Computed values

| Compound | Case | Theory | Remark | Relative energy with respect to the average oxygen site, charge +1 [eV] |
|---|---|---|---|---|
| interstitial H in amorphous In-Si oxide (In:Si = 5:1) | mean over O sites bonded to 3 In | r2SCAN | a learned potential made the glass; not checked against measurements | -0.40 |
| interstitial H in amorphous In-Ga-Mg oxide (In:Ga:Mg = 1:1:1) | mean over O sites bonded to 2 In + 1 Mg | r2SCAN | a learned potential made the glass; not checked against measurements | -0.31 |